First-principles data

At the PW91 level, Ga2AlSb3 (P6_3mc, hexagonal) (remark: doubtful: the gap is so narrow that the bands may be inverted) shows a hole mass (harmonic mean over directions) of 0.062 m_e.
At the PET-OMat-S (machine-learned potential) level, BaGaGeH (P3m1, trigonal) (+4.5% biaxial strain in the (11-20) plane, other dimensions held) (remark: without LO-TO splitting) shows a top optical phonon of 1063 cm⁻¹.
At the DFT-PBEsol level, Ge9Si (R3m, rhombohedral) (-1.5% biaxial strain in the (0001) plane) shows a theoretical smallest direct gap of 0.290 eV.
At the DFT-PBE level, K2AgFeF6 (Fm-3m, cubic) (+2% uniaxial strain along [111]) (remark: not the ground state) shows a net moment of 0.5 μB per atom.
At the DFT-PBE level, half-Heusler TiCoSb (F-43m, cubic) (-2% biaxial strain in the (111) plane) shows a volume of 17 Å³ per atom.
According to DFT-PBEsol, InGaAlP3 (P3m1) has a lattice constant a of 3.952 Å, a lattice constant c of 9.723 Å, a density of 3.844 g/cm³, a mean distance to the nearest neighbour of 2.386 Å, a shortest distance from Ga to its first shell of neighbours of 2.365 Å and a longest distance from Ga to its first shell of neighbours of 2.401 Å.
At the PET-MAD-S 1.6 (machine-learned potential) level, Ca2PCl (P3m1, trigonal) shows a shear modulus (Hill average) of 9.56 GPa, a Young's modulus (Hill average) of 26.52 GPa, an elastic constant C11 of 68.71 GPa, an elastic constant C12 of 23.14 GPa, an elastic constant C13 of 24.42 GPa and an elastic constant C33 of 72.98 GPa.
At the DFT-PBE level, TiVO4 (Cmmm, orthorhombic) (-3% uniaxial strain along [001], other dimensions held) shows a net moment of 0.2 μB per atom.